DFT results

According to rev-vdW-DF2, phosphorus replacing selenium (P_Se) (site 4 of 4) in 6R-tantalum diselenide (P doping level: 6.25%) (remark: doubtful: the cells may differ in a second way, such as a distortion that only some of them made, so their differences needn't come from the stated change) has a density of states within about 0.4 eV of the Fermi level of 0.532 states/eV per atom.

According to HSE06 hybrid DFT, Y2PdGa [#225] has a density of states within about 0.4 eV of the Fermi level of 0.483 states/eV per atom.